DFT results

With DFT (r2SCAN), we obtain for Sr3ZrO5 (P-1) a calculated direct band gap of 4.05 eV.